gas-phase ligand exchange Ni(EtCp)2 + AlCl3 → Ni(EtCp)Cl + Al(EtCp)Cl2 by ωB97X-D3(BJ) => length of the newly formed Ni–Cl bond in the first product 2.11 Å, MBO(Ni–Cl) for the new bond in the first product 0.99, net atomic charge of Ni in the first product by Hirshfeld partitioning 0.25 e, newly formed Al–C bond distance in product 2 2.18 Å, MBO of the newly formed Al–C bond in product 2 2.16, q_Hirshfeld(Al) in product 2 0.45 e
TS of the silylation NiCl2(g) + Si2Cl6(g) → Ni(SiCl3)Cl(g) + SiCl4(g), S = 0 pathway by ωB97X-D3(BJ) (remark: spin-contaminated) => r(Ni–Cl) for the bond being broken 2.14 Å, Ni-Cl Mayer bond order (breaking bond) 0.96, scissile Si–Si bond length 2.62 Å, Mayer bond index of the cleaving Si–Si bond 0.49, forming Ni–Si bond length 2.36 Å, Mayer bond order between the bond-forming Ni and Si atoms 0.45